DFT results

Within DFT (PBE), Pt3Pd3GeSi2 in Amm2 (remark: doubtful: it includes the strain energy of another functional's geometry) is found to have a formation energy of -0.55 eV/atom. Measurements on Ag3Sn (Pmmn) find a formation enthalpy of -16.7 kJ/mol (ε, 298 K, nominal composition Ag0.744Sn0.256, tin solution calorimetry). epsilon-Ag3Sn was studied in DFT (PBE), where its formation energy equals -0.02 eV/atom. Within DFT (PBE), AgPS3 in C2/m is found to have a formation energy of -0.17 eV/atom. Sn2S3Se in No. 6 was studied in PBE+D3(BJ), where its formation energy equals -0.49 eV/atom.